First-principles data

Crystal	System	Method	Remark	Energy of the separated products relative to the separated reactants [eV]
Si dangling bond (three O back bonds) near the SiO₂/Si(001) interface (model 3)	3.6 Å into the amorphous SiO2 from interface 2, total charge 0, reaction: Si• + HF → Si-F + H	LC-ωPBE	one path at one site in one model; not checked against measurements	-1.07
threefold-coordinated Ge atom with one dangling bond and three Ge neighbours, near the interface between GeO₂ and Ge(001)	1.5 Å into the Ge from interface 2, total charge 0, reaction: Ge• + H2 → Ge-H + H	r2SCAN+rVV10	one path at one site in one model; not checked against measurements	1.54
Ge-centred dangling bond with Si₂Ge back-bonds near the SiO₂/Si₀.₂₅Ge₀.₇₅(001) interface with Si₀.₂₅Ge₀.₇₅ at its own relaxed lattice constant	1.4 Å into the Si0.25Ge0.75 from interface 1, total charge 0, reaction: Ge• + H2 → Ge-H + H	LC-ωPBE	one path at one site in one model; the same calculation in HSE06 missed its lab check	1.27
an As dangling bond (backed by one As, one Ga and one In) near the interface of Al2O3 on As-terminated In0.5Ga0.5As(001)	1.4 Å into the In0.5Ga0.5As from interface 2, the lower As-terminated (001) face of In0.5Ga0.5As against Al2O3, total charge 0, reaction: As• + HCl → As-Cl + H	HSE06	one path at one site in one model; the dangling bond's spin starts on another atom; not checked against measurements	1.98
SiO₂ on Si₀.₇₅Ge₀.₂₅(110) coherently strained to Si	Si dangling bond (backed by three Si, a centre of the Pb family) near the interface, 0.7 Å into the Si0.75Ge0.25 from interface 2, total charge 0, reaction: Si• + H2 → Si-H + H	RPBE	one path at one site in one model; the same calculation in HSE06 missed its lab check	1.44
unsaturated bond on three-coordinate Si (nearest neighbors Ge, O and Si) near the boundary between SiO₂ and the (001) face of Si₀.₅Ge₀.₅ strained to the lattice parameter of Si	0.7 Å into the Si0.5Ge0.5 from interface 2, total charge 0, reaction: Si• + H2 → Si-H + H	LC-ωPBE	one path at one site in one model; the same calculation in HSE06 missed its lab check	1.10
an In dangling bond (backed by two As and one O) near the interface of HfO2 on In-terminated InAs(001)	0.3 Å into the InAs from interface 1, the upper cation-terminated (001) face of InAs against HfO2, total charge 0, reaction: In• + H2 → In-H + H	HSE06	one path at one site in one model; not checked against measurements	1.95
an N dangling bond (backed by two Si) near the interface of Si3N4 on the polar faces of GaN	2.4 Å into the amorphous Si3N4 from interface 2, the N face, (000-1), of GaN against Si3N4, total charge 0, reaction: N• + H2 → N-H + H	r2SCAN	one path at one site in one model; not checked against measurements	0.57